DFT results

At the r²SCAN level, a Ga dangling bond (backed by two As and one O) with added SH near the interface of Al2O3 on cation-terminated In0.5Ga0.5As(001) (0.3 Å into the In0.5Ga0.5As from interface 2, the lower cation-terminated (001) face of In0.5Ga0.5As against Al2O3) (remark: one site in one model; one charge is only metastable; a lower structure may be missing; the passivant also bonds to other atoms; the same calculation in HSE06 missed its lab check) shows a transition level above valence band of In0.5Ga0.5As (0/-1) of 0.88 eV and a transition level above valence band of In0.5Ga0.5As (-1/-2) of 1.10 eV.